{"formula": "silicon (Si)", "sg": "Fd3̄m", "case": "Si-site Re impurity at the 30-degree Shockley partial dislocation, Burgers vector 1/6⟨112⟩, line along ⟨110⟩, glide plane (111), core structure: glide set, with its core atoms paired along the line, one defect per 15.4 Å of line", "xc": "r2SCAN", "nearest-neighbor distance of Re at the dislocation core, charge state -1 [Å]": 2.31, "Löwdin charge on Re at the dislocation core in charge state -1 [e]": 0.02, "separation between the most favourable binding site and the centre of the dislocation core in charge state -1 [Å]": 0.8, "excess Voronoi cell volume in the defect-free core at its preferred segregation site (charge state -1) [%]": 1.9}